First-principles data

r²SCAN with HSE06 band edges gives an O self-interstitial in monoclinic Ca11Al14O32 in C2, monoclinic a (1+/0) donor level above the valence band of 0.60 eV, a (1+/0) donor level below the conduction band of 4.30 eV, a (0/1-) acceptor level above the valence band of 2.60 eV, a (0/1-) acceptor level below the conduction band of 2.30 eV, a (1-/2-) double acceptor level above the valence band of 3.25 eV and a (1-/2-) double acceptor level below the conduction band of 1.65 eV. HSE06 predicts that a random alloy of BP0.892As0.108 in F-43m has a calculated fundamental gap including spin–orbit effects of 1.92 eV and a calculated bandgap bowing coefficient b of 0.10 eV. r²SCAN+rVV10 gives a (11-2) slab of monoclinic C3H6N7NaO2 in C2/c, monoclinic (outermost layer H (out of CH2NO2), subsurface N (out of HN2), N, C (out of CN2), CN, 2 N (out of CN2), HN (out of HN2), CNO (out of CH2NO2), Na2H5 (out of Na2H6), CH2NO2, HN2, N, CN2, CN, CN, CN2, N, HN2, CH2NO2 and Na2H6, from the bulk band edges) an ionization potential of 7.2 eV. r2SCAN gives a (100) slab of cubic Ti7NbN8 in Fm-3m, cubic (outermost layer Ti3NbN4, subsurface Ti4N4 and, on the other side, outermost layer Ti4N4, subsurface Ti3NbN4) a mean surface energy γ of 1.49 J m-2 and a mean direction-averaged surface stress (tensile positive) of 4.0 N/m. r²SCAN with HSE06 band edges predicts that Li at the Cd position in orthorhombic CdZn4Se4S in Imm2, orthorhombic (remark: further charges may be stable) has a no. of unpaired e⁻ (charge 0) of 1 and a no. of unpaired e⁻ (charge -1) of 0.00. r2SCAN predicts that a (100) slab of V-phase Sc2AlSi2 (outermost layer Al, subsurface Si) has an E_vac − EF of 4.5 eV. r2SCAN predicts that a (11-20) slab of rhombohedral La3Pt4 in R-3, rhombohedral (outermost layer La, subsurface 2 Pt) has an E_vac − EF of 2.6 eV. r²SCAN+rVV10 with HSE06 band edges predicts that Mn at the Ta position in monoclinic Ta2PdS6 in C2/m, monoclinic (in the growth that favours it most) (remark: further charges may be stable) has a formation energy (EF = Eg/2) of 1.32 eV. r2SCAN gives the random-alloy phase of Fe3B0.25C0.75 in Pnma, orthorhombic a site-averaged size of the atomic-sphere spin moment on iron of 2.42 μB, a site-averaged size of the atomic-sphere spin moment on carbon of 0.17 μB and a site-averaged size of the atomic-sphere spin moment on boron of 0.20 μB. HSE06 gives P on In's site next to Sn on In's site in zinc-blende InP in F-43m a (3+/2+) triple donor level above the valence band of 0.54 eV, a (3+/2+) triple donor level below the conduction band of 0.81 eV, a (2+/1+) double donor level above the valence band of 0.67 eV and a (2+/1+) double donor level below the conduction band of 0.68 eV. HSE06 gives Cu in an interstitial position paired with C at the O position in α-Al2O3 (remark: C_O–Cu_i(+4) may not be converged; the host may rearrange around C_O–Cu_i(+3); a level of C_O–Cu_i may be missing) a (4+/3+) transition level above the valence band of 2.15 eV and a (4+/3+) transition level below the conduction band of 5.96 eV. r²SCAN+rVV10 predicts that a neutral vacancy on the Si sublattice in orthorhombic SiS in Cmc21, orthorhombic (Si-rich) has a variation of the total magnetic moment of 0.0 μB. r2SCAN predicts that a neutral vacancy on the Se sublattice in tetragonal Ba2Ag2CoO2Se2 in I4/mmm, tetragonal (Se-rich) (remark: Another defect let the crystal relax to a form that is 6 meV per atom lower, so the crystal is unstable at 0 K) has a formation energy before geometry optimization of 2.84 eV and a variation of the total magnetic moment of 0.0 μB. r²SCAN+rVV10 predicts that monoclinic Cu2Sb2S5 in C2/m, monoclinic has a stacking period per layer in the parent crystal of 8.31 angstrom and a closest atomic contact between neighboring layers of 3.39 angstrom. r2SCAN predicts that a (100) slab of tetragonal ThCo2Sn2 in P4/nmm, tetragonal (outermost layer ThCo2Sn2, subsurface ThCo2Sn2) has a change in distance of the outermost Th atoms from the slab midplane on relaxation of -0.34 angstrom. r2SCAN gives a (10-10) slab of hexagonal TaGe2 in P6222, hexagonal (outermost layer half a layer of Ta, subsurface 2 Ge) a surface energy σ of 1.6 J m-2. r2SCAN predicts that a (101) slab of orthorhombic AgGaSeS in I212121, orthorhombic (outermost layer Se, subsurface Ga, from the bulk band edges) has an ionization potential of 5.9 eV. r²SCAN with HSE06 band edges predicts that S on O's site in In2O(PO4) in P-1 (site 2i at 0.26 0.99 0.04) has a PL FWHM (300 K, electron capture, initial charge +1) of 0.59 eV. r²SCAN+rVV10 with HSE06 band edges gives a Te antisite on the Bi site in rhombohedral Bi2TeS2 in R3m, rhombohedral (site 3a at 0 0 0, in the growth that favours it most) a defect formation energy at the valence band maximum (q = +1) of -0.30 eV, a defect formation energy at the valence band maximum (q = 0) of 0.86 eV and a defect formation energy at the valence band maximum (q = -1) of 2.16 eV. r2SCAN predicts that a (10-10) slab of trigonal RuIr2 in P-3m1, trigonal (outermost layer half a layer of Ru, subsurface Ir) has an azimuthally averaged tensile surface stress of 3.1 N/m. r2SCAN gives the (111) surface of Co2TiGe in Fm-3m (ending in Ti over Co and, on the other side, ending in Co over Ge) a mean surface energy γ of 2.54 J m-2 and a mean direction-averaged surface stress (tensile positive) of 2.9 N/m. r²SCAN with HSE06 band edges predicts that Al at the Hf position in tetragonal MgHfN2 in I41/amd, tetragonal has a (0/1-) acceptor level above the valence band of 0.01 eV and a (0/1-) acceptor level below the conduction band of 1.78 eV. r²SCAN+U gives Zn2MnTa2O8 in C2/c a magnetic moment of 0.0 Bohr magnetons per atom. r²SCAN+U predicts that the (100) surface of columbite-type NiV2O6 in Pbcn (ending in O over V) has an azimuthally averaged tensile surface stress of -2.7 N/m. r2SCAN gives a (100) slab of orthorhombic La2CrN4 in Pnma, orthorhombic (outermost layer La, subsurface 2 N, N, Cr and LaN, from the bulk band edges) an ionization potential of 4.2 eV. r2SCAN gives a single arsenic impurity atom in tetragonal Mo5Si3 in I4/mcm, tetragonal (remark: it replaces Si) a dissolution energy at saturation of 0.66 eV and a relaxation volume ΔV_rel of 1.8 Å³ per solute atom. r2SCAN predicts that a (001) slab of orthorhombic TiRhSi in Pnma, orthorhombic (outermost layer Rh, subsurface Si) has an azimuthally averaged tensile surface stress of 3.0 N/m. r²SCAN with HSE06 band edges gives Mg at the Y position in YAB (YAl3(BO3)4) (in the growth that favours it most) (remark: further charges may be stable) a defect formation energy at the valence band maximum (q = 0) of 1.76 eV and a defect formation energy at the valence band maximum (q = -1) of 3.10 eV. r²SCAN with HSE06 band edges predicts that Al at the Sn position in tetragonal Ag2MgSnS4 in I-4, tetragonal (in the growth that favours it most) has a defect formation energy at the valence band maximum (q = +1) of 1.46 eV, a defect formation energy at the valence band maximum (q = 0) of 1.29 eV and a defect formation energy at the valence band maximum (q = -1) of 1.39 eV. DD-RSH-CAM gives La at the Al position in wurtzite AlN (remark: further charges may be stable) a PL FWHM (300 K, electron capture, initial charge +1) of 0.62 eV. HSE06 predicts that Cl at the S position in tetragonal RbNaS in P4/nmm, tetragonal (remark: further charges may be stable) has a (1+/0) donor level above the valence band of 3.39 eV and a (1+/0) donor level below the conduction band of 0.08 eV. r2SCAN predicts that a (101) slab of tetragonal MnFe4B2P in I4/mcm, tetragonal (outermost layer half a layer of P, subsurface Fe) has a surface energy σ of 2.4 J m-2.